Compound & Symmetry & Functional & Lowest Γ-point phonon frequency excluding acoustic modes (imaginary reported as negative) [cm-1] \\
\hline
Sr2CaMoO6 & Fm-3m & GGA-PBE & -178.1 \\